Computed values

Q: What does HSE give for cesium rubidium rhenium oxide (CsRb2ReO4) in No. 82?
A: The bulk modulus K is 28 GPa.

Q: What does MACE-MPA-0 (machine-learned potential) give for titanium gallium nitride (Ti6GaN) in No. 148?
A: The bulk modulus K is 122 GPa.